Calculations on an In atom (with a share of the trapped electrons; neighbours O at 2.10, 2.17 and 2.24 Å; nearest metal In at 2.78 Å; 3.39 Å from the defect) at an O vacancy holding one H (charge -1; as H on metal; the missing O was bonded to 3 In; nearest metals In at 1.9 Å, In at 2.0 Å, In at 3.4 Å, In at 3.5 Å and Zn at 3.5 Å) in non-crystalline In-Zn oxide of metal composition In:Zn = 5:1 with LAK on r²SCAN geometries (remark: such values missed their lab check, which had only other elements; a learned potential made the glass; it may ionize in a larger cell; metals trap two of the electrons, and in HSE06 such forms are almost never as stable as charge +1; the sign means little, as η is near 1) yield a ¹¹⁵In quadrupolar coupling constant C_Q of -431 MHz and a ηQ of 0.92.
Calculations on an In atom (with a share of the trapped electrons; neighbours O at 2.09, 2.24, 2.32, 2.36 and 2.43 Å; nearest metal Ga at 2.66 Å; 1.85 Å from the defect) at an O vacancy (charge 0; the missing O was bonded to 2 In and 2 Ga; nearest metals Ga at 1.6 Å, In at 1.8 Å, In at 2.5 Å, Ga at 2.8 Å and Zn at 2.9 Å) in amorphous In-Ga-Zn oxide (In:Ga:Zn = 2:3:1) with HSE06 on r²SCAN geometries (remark: such values missed their lab check, which had only other elements; a learned potential made the glass) yield a ¹¹⁵In quadrupolar coupling constant C_Q of -335 MHz and a ηQ of 0.50.
With HSE06 on r²SCAN geometries, we obtain for an In atom (bonded to 5 O at 2.09 to 2.21 Å) in amorphous In-Ga oxide (In:Ga = 1:2) (defect-free, quenched sample 5) (remark: such values missed their lab check, which had only other elements; a learned potential made the glass) a ¹¹⁵In quadrupolar coupling constant C_Q of 354 MHz.
With LAK on r²SCAN geometries, we obtain for an In atom (bonded to 5 O and 1 H; to 6 O without the defect; 1.95 Å from the defect) at an O vacancy holding one H (charge -1; as H on metal; the missing O was bonded to 4 In; nearest metals In at 1.9 Å, In at 2.1 Å, In at 2.4 Å, In at 2.9 Å and Ga at 3.5 Å) in amorphous oxide with a metal composition of In:Ga:Zn = 3:2:1 (remark: such values missed their lab check, which had only other elements; a learned potential made the glass; it may ionize in a larger cell; metals trap two of the electrons, and in HSE06 such forms are almost never as stable as charge +1) a ¹¹⁵In quadrupolar coupling constant C_Q of 233 MHz.